First-principles data

crystal & space group & system & method & result \\
\hline
cubic Fe5Al8 & I-43m & substitutional Tl impurity at the Al site (12-fold site), 1/16 substitution & r2SCAN+rVV10 & DOS near EF (about ±0.4 eV) 0.384 states/eV per atom; spin polarization around the Fermi energy -31.97 %; total magnetization of the cell 17.16 Bohr magnetons; max. atomic spin moment ms 2.266 Bohr magnetons \\
monoclinic Y3Ta6ON11 & Cm & two solute atoms far from each other & OFR2 & DOS near EF (about ±0.4 eV) 0.224 states/eV per atom \\
NbRuSi & P-62m & - & optB88-vdW & DOS near EF (about ±0.4 eV) 0.705 states/eV per atom \\
BaNb4O6 & Cmmm & Sb substituting for Nb (5-fold site), 1 in 12 & HSE06 & DOS near EF (about ±0.4 eV) 0.163 states/eV per atom \\